Calculated properties

Task: estimate the r²SCAN result for Ba$_2$Gd$_2$O$_5$ (No. 99).
Answer: net spin moment 0.00 μ_B/atom

Q: What does r²SCAN+rVV10 give for Sr2Mg2Bi3 (C2/m)?
A: The net spin moment is 0.00 μ_B/atom.

Task: estimate the HSEsol result for In$_8$As$_7$PS$_{32}$ (No. 82).
Answer: net spin moment 0.00 μ_B/atom

Q: What does HSEsol give for Ag8In8Te15Cl (C2)?
A: The net spin moment is 0.00 μ_B/atom.

Task: estimate the r²SCAN result for Ca$_4$Ta$_2$O$_9$ (No. 165).
Answer: net spin moment 0.00 μ_B/atom

Task: estimate the optB86b-vdW result for LiZr3Te6 (P-3m1).
Answer: net spin moment 0.00 μ_B/atom

Task: estimate the r²SCAN result for Sc$_5$Hf$_5$Si$_6$ (No. 38).
Answer: net spin moment 0.00 μ_B/atom

Q: What does r²SCAN give for UMn$_4$Al$_8$ (No. 139)?
A: The net spin moment is 0.62 μ_B/atom.

Task: estimate the r²SCAN0 result for tetragonal barium dioxide.
Answer: net spin moment 0.00 μ_B/atom

Task: estimate the r²SCAN result for Gd$_{12}$BiTa$_3$O$_{28}$ (No. 12) (remark: the magnetic order is undecided).
Answer: net spin moment 0.64 μ_B/atom

Task: estimate the r²SCAN result for Y$_3$PtAg$_2$ (No. 164).
Answer: net spin moment 0.00 μ_B/atom

Task: estimate the r²SCAN+rVV10 result for Mn$_2$Pd$_5$Au$_5$ (No. 12).
Answer: net spin moment 0.78 μ_B/atom

Q: What does r²SCAN give for Ca$_3$Ga$_3$Al$_2$ (No. 63)?
A: The net spin moment is 0.00 μ_B/atom.

Q: What does r²SCAN+rVV10 give for ScSb$_3$Se$_6$ (No. 11)?
A: The net spin moment is 0.00 μ_B/atom.

Q: What does r²SCAN give for La7PdNb24O72 (P1) (remark: the magnetic order is undecided)?
A: The net spin moment is 0.01 μ_B/atom.

Q: What does r²SCAN+rVV10 give for SrCdO2 (R-3m)?
A: The net spin moment is 0.00 μ_B/atom.

Q: What does r²SCAN give for ScHfRu$_2$ (No. 225)?
A: The net spin moment is 0.00 μ_B/atom.

Q: What does HSE06 give for ordered Hg$_{0.5}$Zn$_{0.5}$Se$_{0.5}$S$_{0.5}$ (No. 160)?
A: The net spin moment is 0.00 μ_B/atom.

Q: What does r²SCAN give for CuInSiTe$_4$ (No. 82)?
A: The net spin moment is 0.00 μ_B/atom.

Task: estimate the r²SCAN+rVV10 result for RhPd$_5$ (No. 123).
Answer: net spin moment 0.56 μ_B/atom

Q: What does r²SCAN+rVV10 give for Sc$_3$SbO (No. 221)?
A: The net spin moment is 0.00 μ_B/atom.

Task: estimate the HSE06 result for tribarium diphosphide (No. 122).
Answer: net spin moment 0.00 μ_B/atom

Task: estimate the r²SCAN result for PrAl22O34 (P1) (remark: 4f moments left out).
Answer: net spin moment 0.00 μ_B/atom

Task: estimate the r²SCAN+rVV10 result for La5HgTe4 (I4/m).
Answer: net spin moment 0.00 μ_B/atom

Task: estimate the HSE06 result for La$_{17}$Sc$_6$MoO$_{36}$ (No. 1) (remark: the magnetic order is undecided).
Answer: net spin moment 0.05 μ_B/atom

Q: What does r²SCAN+rVV10 give for Sc$_3$GeSe$_2$ (No. 12)?
A: The net spin moment is 0.00 μ_B/atom.

Task: estimate the r²SCAN+rVV10 result for Ca$_3$PtSn$_3$ (No. 12).
Answer: net spin moment 0.00 μ_B/atom

Task: estimate the r²SCAN+rVV10 result for MgHg2Cd2Te5 (Cm).
Answer: net spin moment 0.00 μ_B/atom

Task: estimate the r²SCAN result for Sr$_2$TaVO$_6$ (No. 87).
Answer: net spin moment 0.00 μ_B/atom

Q: What does r²SCAN give for CaNb$_8$O$_{14}$ (No. 55)?
A: The net spin moment is 0.00 μ_B/atom.

Q: What does r²SCAN give for Y2ScIn (Cmcm)?
A: The net spin moment is 0.46 μ_B/atom.

Q: What does r²SCAN give for PuRuB$_2$ (No. 62)?
A: The net spin moment is 1.07 μ_B/atom.